1. bare, unpassivated (-111) surface of the monoclinic polymorph of HfO<sub>2</sub>, surface Hf atom (bonded to 6 O, and to Cl of the adsorbate; 0.9 Å below the adsorbate-free surface's top heavy atom; one of 3 alike) beside intact adsorbed Si2Cl6, coverage = 0.76/nm2: PBEsol ΔSCF on r2SCAN+rVV10 geometries (remark: its lab check passed, but had no case like this; its calibration, in a metal, may not carry over; at best metastable, as a reacted form is lower; less sure for a transition metal in a compound) binding energy E<sub>b</sub> of the hafnium 4f7/2 level with respect to the vacuum level of the surface without adsorbates (calibrated to one measured line) 21.41 eV